Simulation summary

| Formula | Case | Functional | Remark | Result |
|---|---|---|---|---|
| fivefold-coordinated site on ScF₃(100) | ligand transfer F* + SOCl2 → Cl* + SOFCl, which hands Cl to a top Sc atom (originally bonded to 5 F), 1.62 nm² cell | r2SCAN+rVV10 | this method missed its lab check on barriers; a lower path may exist | barrier height measured from the adsorbed state 0.82 eV; E_TS relative to the separated reactants -0.35 eV; backward barrier from the adsorbed product state 0.45 eV; effective barrier including desorption, defined as the largest rise from any state to a later state 1.16 eV |
| α-cristobalite SiO₂(101) terminated by 4.9 non-geminal single silanol groups per nm² | reaction O-ZnMe* + H → O-Zn(CH2)* + H2 (hydrogen abstraction by a radical; following O-H* + ZnMe2 → O-ZnMe* + CH4; the grafted Zn is bonded to one O of the surface), 1.63 nm² cell | rev-vdW-DF2//r2SCAN+rVV10 | not checked against measurements | ΔE‡ (from the adsorbed state) 0.15 eV; TS energy vs. separated reactants 0.08 eV; backward barrier from the adsorbed products 0.29 eV; energetic span of the reaction path, desorption included (largest rise from any state to a later one) 0.15 eV |
| Si₀.₅Ge₀.₅(100) with Si–OH and Ge–H on every dimer, alternating between the two sides of the row | etch step (*GeH)(*Si)2Si(OH) + HF(g) + H2O(g) → (*GeH)(*Si)2SiF + H2O(g) + H2O(g) (HF replacing OH, with H2O as the proton's relay), at the Si that starts bonded to O at 1.66, Si at 2.35, Si at 2.36 and Ge at 2.47 Å, whose 1.66 Å bond breaks, 1.22 nm² cell | HSE06-D3(BJ)//r2SCAN+rVV10 with a CCSD(T) cluster correction | r2SCAN+rVV10 missed its lab check on barriers; one random arrangement of the alloy; the saddle covers only part of the step | barrier height ΔE‡ above the adsorbed pre-reaction complex 0.86 eV; E_TS (relative to separated reactants) -0.33 eV; backward barrier from the surface-bound products 0.83 eV; overall reaction barrier, taken as the greatest climb from any state to a later one on the energy profile including desorption 0.86 eV |
| fluorinated (110) surface of rutile SnO₂ bearing 9.3 F atoms per nm² | ligand transfer F* + Sn(acac)2 → acac* + SnF(acac), which hands acac to a top Sn atom (originally bonded to 5 O and 1 F), 1.29 nm² cell | HSE06-D3(BJ)//r2SCAN+rVV10 | r2SCAN+rVV10 missed its lab check on barriers; a higher saddle may lie on the way; a lower path may exist; a structure isn't fully relaxed; crowded by its periodic images; its electronic state is in doubt; sensitive to the slab's thickness; the saddle may be that of another motion | barrier height measured from the adsorbed state 2.95 eV; E_TS relative to the separated reactants -0.57 eV; backward barrier from the adsorbed product state 0.75 eV |